OH-terminated amorphous SiO2 (4.1 OH/nm²), reaction O-H* + O-Cu(hfac)* → (O)2Cu* + Hhfac (later ligand exchange; following O-H* + Cu(hfac)2 → O-Cu(hfac)* + Hhfac; the grafted Cu is bonded to one O and one OH of the surface), 1.45 nm² supercell; HSE06-D3(BJ)//r2SCAN+rVV10 (remark: not checked against measurements; may be largely strain; one patch of a glass that a learned potential made); ΔE_rxn (separated products): 1.79 eV; reaction energy with products still adsorbed: 1.02 eV; ΔE_des of the gaseous product: 0.77 eV
hydroxyl-covered m-HfO2(-111) with terminal OH at 2.3/nm², bridging OH at 2.3/nm² and H2O at 2.3/nm², surface Hf atom (bonded to 6 O, and to F of the adsorbate; 1.8 Å below the adsorbate-free surface's top heavy atom; one of 2 alike) beside reacted XeF2 (split into Xe (with no bond to the surface) and 2 × F (on Hf)), adsorbate coverage of 0.76 per nm²; HSE06 ΔSCF on r2SCAN+rVV10 geometries (remark: its lab check passed, but had no case like this; other products may be lower; less sure for a transition metal in a compound); Hf 4f7/2 BE shift from the substrate signal: 0.19 eV
amorphous In-Ga-Zn oxide (In:Ga:Zn = 3:1:1), O atom (of those within 4 Å) whose 1s level changes most at an O vacancy (charge +2); LAK with a full core hole on r2SCAN geometries (remark: such values missed their lab check; a learned potential made the glass; some sites aren't minima in HSE06; some sites include a lasting rearrangement of the glass); SD (1σ) of the shift in O K-edge XANES centroid energy over 34 sites: 0.15 eV; O K-edge XAS centroid shift versus the same atom in the defect-free cell, averaged over 5 sites with 2 In, 1 Ga and 1 Zn neighbours: -0.19 eV; O K-edge XANES centre-of-gravity shift relative to the defect-free host at the same atom, averaged over the 4 sites coordinated by 3 In: -0.18 eV; O K-edge XANES centre-of-gravity shift relative to the defect-free host at the same atom, averaged over the 4 sites coordinated by 4 In: -0.19 eV; O K-edge XAS centroid shift versus the same atom in the defect-free cell, averaged over 5 sites with 1 In, 1 Ga and 1 Zn neighbours: -0.08 eV
reaction W(CO)6(g) + 9/2 N2H4(g) → W(s) + 6 HCN(g) + 3/2 N2(g) + 6 H2O(g); CCSD(T) with measured sublimation enthalpies; ΔHr at 298 K: -1.75 eV